First-principles data

| Crystal | Space group | Case | Functional | Remark | Substitutional energy [eV] |
|---|---|---|---|---|---|
| trigonal ScHf$_3$Al$_8$ | P3m1 | point defect Sn$_{\mathrm{Al}}$ (site 3 of 4), 1/24 substitution | r2SCAN | - | 1.01 |
| monoclinic Ba$_3$Pd$_7$Ag$_2$ | C2/m | point defect Zn$_{\mathrm{Ag}}$, 1/6 substitution | r2SCAN+SOC | doubtful: it includes the strain energy of another functional's geometry | -0.59 |
| tetragonal ZrCuGeAs | P4/nmm | point defect Ag$_{\mathrm{Cu}}$, 1/8 substitution | r2SCAN+rVV10 | - | 0.68 |
| trigonal Y$_3$IrPdAgIn$_3$ | P3 | point defect Mg$_{\mathrm{In}}$, 1/9 substitution | r2SCAN+SOC | doubtful: it includes the strain energy of another functional's geometry | 0.57 |
| MoNiAl10 | R-3 | Mn substituting for Ni, 1 in 4 | HSE06 | - | 1.34 |
| trigonal InAl$_3$N$_2$P$_2$ | P3m1 | point defect Si$_{\mathrm{Al}}$ (site 2 of 3), 1/12 substitution | HSE06 | doubtful: it includes the strain energy of another functional's geometry | 2.53 |
| cubic Rh$_7$In | Fm$\bar{3}$m | point defect Ag$_{\mathrm{In}}$, 1/4 substitution | r2SCAN+SOC | doubtful: it includes the strain energy of another functional's geometry | 1.89 |
| orthorhombic HfTi$_2$NbN$_4$ | Cmmm | point defect Se$_{\mathrm{N}}$ (next to 2 Hf, 2 Nb and 2 Ti), 1/16 substitution | r2SCAN+SOC | doubtful: it includes the strain energy of another functional's geometry | 4.64 |
| L12 TaCo3 | Pm-3m | In substituting for Co, 1 in 24 | PBEsol | - | 1.52 |
| HgZnSe2 | P3m1 | Cd substituting for Zn (site 4 of 4), 1 in 12 | rev-vdW-DF2 | doubtful: it includes the strain energy of another functional's geometry | 0.08 |
| monoclinic K$_2$NaInAs$_2$ | C2/c | point defect P$_{\mathrm{As}}$, 1/8 substitution | HSE06 | - | 0.26 |
| monoclinic MgTi$_5$N$_6$ | C2/m | point defect Bi$_{\mathrm{Ti}}$ (site 1 of 3), 1/15 substitution | PET-OMAD-S (machine-learned potential) | - | 8.92 |